Computed values

MACE-MPA-0 (machine-learned potential) run on ZnSnO3 (Pnma) finished: energy relative to the R32 structure = 19.78 meV/atom